Computed values

When Sc2CoRuC4 (P-4m2) is calculated with RPA@r2SCAN, the enthalpy of mixing ΔH_mix from the P4/nmm end members ScRuC₂ and ScCoC₂ is -13.52 meV/atom.